DFT results

| Crystal | Method | Remark | Result |
|---|---|---|---|
| amorphous SiO₂-La₂O₃-TiO₂ (20.4 mol% TiO₂ and 19.8 mol% La₂O₃, balance SiO₂) | r²SCAN with HSE06's shift | a learned potential made the glass | calculated Tauc gap 4.42 eV; refractive index at 633 nm 1.827 |
| amorphous Si₀.₂₅C₀.₆₅N₀.₁ (ρ = 3.108 g/cm³) | r²SCAN+rVV10 | a learned potential made the glass | Young's modulus 367 GPa; mean coordination 3.69; mean bond length 1.696 Å; formation energy 0.304 eV/atom; pressure 11 GPa |
| amorphous Te₅₀Se₃₉Ge₁₁ | r²SCAN+rVV10 | a learned potential made the glass | density 5.064 g/cm³; Young's modulus 17.2 GPa; mean coordination 2.30; mean bond length 2.585 Å; formation energy 0.00774 eV/atom |
| amorphous Se₇₁Ga₂₄Ge₅ | r²SCAN with HSE06's shift | a learned potential made the glass | refractive index at 1550 nm 2.647 |
| amorphous Se₄₉Si₃₆In₉As₆ | r²SCAN | a learned potential made the glass | static dielectric constant 11.2 |
| amorphous ZnO-In₂O₃-WO₃ (23.3 mol% WO₃ and 16.3 mol% In₂O₃, balance ZnO) | r²SCAN | a learned potential made the glass | static dielectric constant 15.3 |
| amorphous Ge35Sb9Se31Te25 | r²SCAN with HSE06's shift | a learned potential made the glass | refractive index at 1550 nm 4.000 |
| amorphous As40Te45Se15 | r²SCAN with HSE06's shift | a learned potential made the glass | refractive index at 1550 nm 4.000 |